{"formula": "monoclinic LaYTe2F2", "sg": "P2/m", "xc": "r²SCAN", "remark": "doubtful: the cell and its end members may not have kept one structure", "ΔH_mix relative to LaTeF (R-3m) and YTeF (R-3m) [meV/atom]": 13.10}